When a Ga atom (bonded to 4 O; to 5 O without the defect; 2.15 Å from the defect) at an O vacancy holding one H (charge +1; as H on metal; the missing O was bonded to 1 In and 2 Ga; nearest metals Ga at 1.6 Å, In at 2.1 Å, Ga at 2.1 Å, In at 3.5 Å and Ga at 3.7 Å) in amorphous In-Ga oxide (In:Ga = 1:1) is calculated with HSE06 on r2SCAN geometries (remark: such values missed their lab check; a learned potential made the glass), the gallium-71 quadrupolar coupling C_Q is -10.9 MHz.